| Compound | Case | Method | Remark | Result |
|---|---|---|---|---|
| Be-substituted 4H-SiC (P63mc, dopant concentration 7.6×10²⁰ cm⁻³, 1.56% of Si positions) | periodic array of neutral dopants, site beside 4 C (hexagonal), at the undoped r2SCAN lattice, site symmetry 3m, no spin-orbit coupling | r2SCAN | not checked against measurements; another form is close in energy, and other methods may prefer it; its carriers are neither clearly free nor bound | supercell magnetic moment per dopant atom 1.09 μB; magnetisation projected onto the Be atom 0.05 μB; local magnetic moment on the neighbors of Be 0.37 μB |
| cubic BN (F-43m) with Zn at 3.12% of the B positions and a dopant density of 2.7 × 10²¹ /cm³ | periodic array of neutral dopants, at the undoped r2SCAN lattice, no spin-orbit coupling | r2SCAN | not checked against measurements; its carriers are neither clearly free nor bound | supercell magnetic moment per dopant atom 0.92 μB; magnetisation projected onto the Zn atom 0.12 μB; local magnetic moment on the neighbors of Zn 0.35 μB |
| Ia-3 phase of In₂O₃ in which cerium substitutes for 6.25% of the indium atoms (1.9×10²¹ dopants per cm³) | periodic array of neutral dopants, site beside 6 O, at the undoped r2SCAN lattice, site symmetry 2, no spin-orbit coupling | LAK on r²SCAN geometries | not checked against measurements; another form is close in energy, and other methods may prefer it; dopant states pin the Fermi level, so the carrier count is an estimate | supercell magnetic moment per dopant atom 0.70 μB; magnetisation projected onto the Ce atom 0.74 μB; local magnetic moment on the neighbors of Ce -0.04 μB |
| SiGe (F-43m) with Mn replacing 3.12% of the Ge atoms (7.3×10²⁰ cm⁻³) | ordered alloy, periodic array of neutral dopants, at the undoped r2SCAN lattice, no spin-orbit coupling | TASK on r²SCAN geometries | not checked against measurements; its carriers are neither clearly free nor bound | supercell magnetic moment per dopant atom 3 μB; magnetisation projected onto the Mn atom 3.77 μB; local magnetic moment on the neighbors of Mn -0.42 μB |
| P-4m2 InAlP₂ doped with 1.4×10²¹ cm⁻³ Sn (12.5% of the In sites) | ordered alloy, periodic array of neutral dopants, at the undoped r2SCAN lattice, no spin-orbit coupling | TASK on r²SCAN geometries | not checked against measurements; its carriers are neither clearly free nor bound | supercell magnetic moment per dopant atom 0.70 μB; magnetisation projected onto the Sn atom 0.12 μB; local magnetic moment on the neighbors of Sn 0.21 μB |